Computed values

Within PBEsol on HSE06 geometries, Sc on La's site in hexagonal La2O3 [P-3m1] (charge +1, spin 1/2, about Cs symmetry, nucleus: La with 7 O at 2.33 to 2.71 Å, 5.25 Å from the atom with the most spin, mean of 2 alike) (remark: the isotropic part lacks core polarization) is found to have an isotropic ¹³⁹La hyperfine coupling a of -3.55 MHz and an axial ¹³⁹La hyperfine coupling b (A∥ = a + 2b) of 3.13 MHz.